{"formula": "cubic AlN", "sg": "F-43m, no. 216", "case": "Sb on N's site at the intrinsic stacking fault on (111), q = 0", "xc": "PBEsol on rescaled r²SCAN geometries (VASP)", "remark": "not checked against measurements", "E_seg at the site nearest the fault plane, negative for binding [eV]": 0.321, "E_seg at the most stable site near the fault, negative for binding [eV]": -0.137}
{"formula": "zinc-blende ZnS", "sg": "F-43m, no. 216", "case": "As(i)", "xc": "DFT (r2SCAN)", "remark": "the spin is unsure; a lower state may be missing", "number of unpaired electrons (q = +2)": 1, "number of unpaired electrons (q = +1)": 0.0, "number of unpaired electrons (q = 0)": 1, "number of unpaired electrons (q = -1)": 0.0, "μ_As in the PAW sphere at defect charge state q = +2 [Bohr magnetons]": 0.26}
{"formula": "V_O–2H complex near the HfO2/Si(001) interface", "case": "a-HfO2, 2.7 Å from interface 1 = upper Si(001) surface in contact with HfO2", "xc": "HISS", "remark": "one site in one model; the same calculation in HSE06 missed its lab check", "Fermi energy relative to the Si VBM at which charge states +2 and 0 are equally stable [eV]": 1.17}
{"formula": "Ni(CO)3* → Ni(CO)2* + CO* on Al-terminated Ni2Al3(10-11)", "xc": "harmonic transition-state theory on rev-vdW-DF2", "remark": "this method missed its lab check on barriers", "log10 kb (s⁻¹ per site, unit coverages) at 300 °C": 4.4}
{"formula": "polar orthorhombic ZrO2 (space group Pca2_1) with 6.25% of the cations replaced by Ca and 6.25% by Mo", "case": "zero stress, single Zr28Ca2Mo2O64 SQS, single domain, axis 1 ∥ long axis, axis 3 ∥ P (fluorite reference)", "xc": "DFT (PBEsol)", "remark": "not checked against measurements; uncertain, as one strain is very soft", "d33 [pm/V]": -3.1, "d31 [pm/V]": -5.3, "d32 [pm/V]": -3.3, "d15 [pm/V]": -4.2, "d24 [pm/V]": 11.7}
{"formula": "HN(CH3)2 on clean Au(111)", "case": "molecular adsorbate, areal density 0.86 nm⁻²", "xc": "r²SCAN+rVV10", "remark": "the real surface's reconstruction is left out", "surface deformation energy [eV]": 0.04, "deformation energy of the adsorbate [eV]": 0.02, "adsorbate-surface interaction energy E_int at the adsorbed geometry [eV]": -1.07, "nonlocal dispersion contribution to the adsorption energy [eV]": -0.36}
{"formula": "one adsorbed Co atom on an Ta(100) substrate", "xc": "DFT (PBEsol)", "remark": "the same calculation in r2SCAN+rVV10 missed its lab check on barriers", "Ed (hopping, easiest direction) [eV]": 1.301}
{"formula": "amorphous Ga-Zn oxide (Ga:Zn = 2:1)", "case": "Zn atom (neighbours O at 1.91, 1.97, 2.01 and 2.12 Å; nearest metal Ga at 3.08 Å), defect-free, quenched sample 5", "xc": "LAK ΔSCF on r²SCAN geometries", "remark": "not checked against measurements; a learned potential made the glass", "Zn 2p XPS binding energy shift vs. the mean over Zn atoms in the defect-free film [eV]": -0.15}
{"formula": "anatase TiO2", "case": "Ni(Ti), N↑ − N↓ equivalent to 1 μB at q = +1 and 0 μB at q = 0", "xc": "HISS", "remark": "the same atoms are lower as another defect; a lower electronic state was found; such values missed their lab check", "Eem^vert (e⁻ capture, initial q = +1) [eV]": 1.59}
{"formula": "gaseous Sc(MeCp)", "case": "name: (methylcyclopentadienyl)scandium", "xc": "binary-encounter-Bethe (BEB) theory on G0W0 levels//ωB97X-D3(BJ)", "remark": "not checked against measurements", "8 eV total electron ionisation (EI) cross-section [Å²]": 1.47, "10 eV total electron ionisation (EI) cross-section [Å²]": 2.94, "12 eV total electron ionisation (EI) cross-section [Å²]": 4.38, "15 eV total electron ionisation (EI) cross-section [Å²]": 6.73, "20 eV total electron ionisation (EI) cross-section [Å²]": 10.8, "30 eV total electron ionisation (EI) cross-section [Å²]": 16.1}
{"formula": "a-In–Ga–Zn–O with cation ratio In:Ga:Zn = 2:1:3", "case": "In atom (bonded to 5 O; 2.61 Å from the defect) at an O vacancy with two H 3.6 and 3.9 Å away (charge +2; as one H on metal and a hydroxyl; the missing O was bonded to 1 In and 3 Zn; the metals nearest to the vacant site are Zn at 1.7 Å, Zn at 2.2 Å, Zn at 2.2 Å, In at 2.5 Å and Zn at 3.0 Å)", "xc": "DFT (r2SCAN)", "remark": "not checked against measurements; a learned potential made the glass; without the cell's charged background, about 0.2 eV higher per unit of positive charge; with the core hole its sign may differ", "initial-state In 1s binding energy relative to the average for indium in the defect-free film [eV]": 0.11, "initial-state indium 1s core-electron binding energy minus that of the same atom without the defect [eV]": 0.80}
{"formula": "amorphous Al2O3 on amorphous InGaZnO4", "case": "Zn atom (bonded to 3 O at 1.91 to 2.11 Å and 1 S at 2.27 Å; bonded to the added S; 1.7 Å into the amorphous InGaZnO4 from the interface) at an O vacancy with added S (charge 0; 2.6 Å into the amorphous InGaZnO4 from the interface) in a stack", "xc": "r²SCAN ΔSCF on HSE06 geometries", "remark": "atoms' shifts narrowly missed their lab check; one small model of the interface", "Zn 2p binding energy shift relative to the average inside the defect-free amorphous InGaZnO4 [eV]": 0.36}
{"formula": "unmodified (-111) face of monoclinic-phase ZrO2", "case": "reaction Zr* + 4 CH3COOH(g) → Zr vacancy holding 4 H + Zr(CH3COO)4(g) at a top Zr atom (originally bonded to 6 O), 1.33 nm² supercell", "xc": "rev-vdW-DF2//r²SCAN+rVV10", "remark": "r2SCAN+rVV10 missed its lab check on which materials etch", "overall energy of reaction per atom etched [eV]": -1.77}
{"formula": "aqueous Hf-O scission with H3PO4 as the etching species (Hf(OH)3-OHf(OH)3 cluster for HfO2)", "case": "pathway with the entering group first bound to the metal, at 1 M etchant with 3 more explicit waters", "xc": "ωB97M-V/C-PCM//B3LYP-D4", "remark": "this method missed its lab check; the metal has fewer neighbors than in many solids, so may react far more easily than its film; the metal may hold too few waters; ωB97M-V's barriers on metals are below measured ones; forms with a further bridge, which can be much lower, were left out", "activation free energy at 25 °C (largest rise from the reactants or any earlier minimum, on or off the pathway) [kJ/mol]": 57.5, "log10 of the pseudo-first-order Eyring rate constant per bond in s⁻¹ at 25 °C and 1 mol/L etchant": 2.7}
{"formula": "CH3CH(CH3)OH* dissociating to CH3CH(CH3)O* + H* on Rh(111) at 2.5 Me-amd/nm²", "case": "1.57 nm² cell, Me-amd: N,N'-dimethylacetamidinate", "xc": "RPBE//rev-vdW-DF2", "remark": "the reactant is unbound in this method, so this means little", "reaction barrier measured from the adsorbed reactant [eV]": 1.26}
{"formula": "otherwise clean (110)-oriented GaSb surface", "case": "reaction PH3(g) + CH3* → PH2* + CH4(g) (exchange with a surface group; the molecule's H atom bonds to the surface group's C atom, and the rest of the molecule stays on the surface) at a surface Ga atom, Sb-H at a neighbouring site, 1.58 nm² periodic surface cell", "xc": "transition-state theory on rev-vdW-DF2//r²SCAN+rVV10", "remark": "not checked against measurements", "log₁₀ of the rate of crossing the barrier from the gas, per free site, in s⁻¹, at p = 1 Torr and T = 400 °C": -2.5, "log₁₀ of the rate of crossing the barrier from the gas, per free site, in s⁻¹, at p = 1 Torr and T = 550 °C": -1.7, "log₁₀ of the rate of crossing the barrier from the gas, per free site, in s⁻¹, at p = 1 Torr and T = 700 °C": -1.1, "log10 of the rate constant in s⁻¹ from the adsorbed state at 400 °C": 3.3, "log10 of the rate constant in s⁻¹ from the adsorbed state at 550 °C": 4.9, "log10 of the rate constant in s⁻¹ from the adsorbed state at 700 °C": 5.9}